{"formula": "amorphous Al2O3 surface with an OH density of 7.2 nm⁻²", "case": "reaction C3H9Si* + H2 → C3H10Si + H* at a full inhibitor layer of (diethylamino)trimethylsilane (bound by SiMe3(NEt2) + H* → SiC3H9* + C4H11N; 2.7 per nm²), cell footprint 1.11 nm²", "xc": "rev-vdW-DF2//r²SCAN+rVV10", "remark": "r2SCAN+rVV10 missed its lab check on layers' densities and losses; one patch of a glass that a learned potential made; the slab has a lower form", "ΔE‡ (from the adsorbed state) [eV]": 2.18, "energy of the transition state with respect to the separated reactants [eV]": 2.13, "reaction energy to the adsorbed products, relative to the separated reactants [eV]": 1.00, "ΔEr for non-interacting reactants going to non-interacting products [eV]": 1.26, "by-product desorption energy [eV]": 0.25}
{"formula": "amorphous SiO2 with 4.1 OH per nm²", "case": "reaction [C2H3O2]* + Ti(NMe2)4 → NMe2* + [C2H3O2]Ti(NMe2)3 (Ti(NMe2)4 = tetrakis(dimethylamido)titanium) at a full inhibitor layer of acetic acid (bound by AcOH + OH* → C2H3O2* + H2O; 3.4 per nm²), less one molecule per cell,, 1.45 nm² cell, gas at 10 Pa", "xc": "transition-state theory on ωB97M-V//r²SCAN+rVV10", "remark": "not checked against measurements; an unconfirmed saddle; one patch of a glass that a learned potential made; the separated products may be too high; the slab has a lower form; with estimated vibrations", "log10(r_net / s⁻¹) per site at 150 °C, competing reactions neglected": -5.2, "log10(r_net / s⁻¹) per site at 250 °C, competing reactions neglected": -5.5, "log10(r_net / s⁻¹) per site at 350 °C, competing reactions neglected": -5.6}
{"formula": "gas-phase dissociative ionization e⁻ + GeCl4(py) → GeCl4⁺ + pyridine + 2 e⁻", "case": "py: pyridine", "xc": "ωB97M-V//ωB97X-D3(BJ)", "remark": "not checked against measurements", "0 K thermochemical threshold energy [eV]": 11.49}
{"formula": "layered hexagonal (held flat) AlN with Zr on 6.25% of the cation sites and compensating vacancies on 2.08% of the cation sites", "case": "stress-free, one quasi-random Al44Zr3N48 cell", "xc": "r²SCAN+rVV10", "average Bader charge per Al atom [e]": 2.52, "average Bader charge per Zr atom [e]": 2.34, "average Bader charge per N atom [e]": -2.46}
{"formula": "NbIrSi", "sg": "Pnma", "case": "r2SCAN cell and atomic positions, with c > a > b", "xc": "r²SCAN + Boltzmann transport with a constant mean free path", "remark": "this method missed its lab check; the bands' parts of the mean Hall coefficient nearly cancel, so unequal scattering could change even its sign", "single-band carrier concentration at 295 K from the absolute value of the mean RH [×10²² cm⁻³]": 1.88, "Hall mobility μH at 295 K per nanometer of mean free path [cm² V⁻¹ s⁻¹]": 0.710}
{"formula": "TiN(111) with a complete O monolayer at the would-be N positions and 1/3 ML of H bound to O", "case": "N atom (in C5H9N2, which has no bond to the surface; bonded to 3 C; one of 2 alike) of reacted 1,3-dimethylimidazol-2-ylidene (turned into C5H9N2 (with H from the slab, with no bond to the surface)), surface coverage 1.08 nm⁻²", "xc": "PBEsol ΔSCF on r²SCAN+rVV10 geometries", "remark": "not checked against measurements; an idealized termination; other products may be lower; the hole is probably overscreened in this small cell; a charge-transfer final state, so the main line may lie higher", "core-level N 1s binding-energy shift (relative to N bonded to 3 C in gaseous IMe, after adding the adsorbate-free surface's work function) [eV]": -0.43}
{"formula": "bare C54-phase TiSi2(001)", "case": "HfCl4 adsorbed on a full inhibitor layer of butanal (bound by butanal → C4H7O* + H*; 3.8 per nm²), cell footprint 1.57 nm²", "xc": "r²SCAN+rVV10", "remark": "not checked against measurements; the inhibitors move aside, over an unknown barrier; the slab has a lower form", "molecular E_ads, negative for exothermic adsorption [eV]": -1.66}
{"formula": "amorphous Al2O3 between TiN(001) electrodes with 5.2 more O per nm²", "case": "O atom (bonded to 3 Al at 1.77 to 1.92 Å; 2.7 Å from the defect's centre; 3.8 Å into the amorphous Al2O3 from the electrode's outer plane) at H on O's site (1.8 Å into the amorphous Al2O3 from the electrode's outer plane) in a stack", "xc": "LAK ΔSCF on r²SCAN geometries", "remark": "atoms' shifts narrowly missed their lab check; one small model of the interface; the stack has a lower, rebuilt form; the oxide's binding energies are probably too high", "O 1s core-electron binding energy (CEBE) from the Fermi level, with one-line calibration to experiment [eV]": 531.17}